r²SCAN on r²SCAN+rVV10 geometries gives Re-doped HfS2 (P3̅m1), 11.1% Re_Hf, 1.7×10²¹ cm⁻³ (layered bulk, neutral dopants in a periodic supercell, undoped r2SCAN+rVV10 lattice parameters, without SOC) (remark: not checked against measurements) a mean energy of the minority-spin Re d level in the conduction band above the valence band edge of 1.46 eV, a bottom of the minority-spin rhenium d level in the conduction band above the valence band edge of 1.15 eV, an E_top of the minority-spin Re d conduction-band level − E_VBM of 1.73 eV, a filling of the minority-spin CB level with Re d character of 0.0 % and an on-site Re contribution to the minority-channel Re d state in the conduction band of 54 %.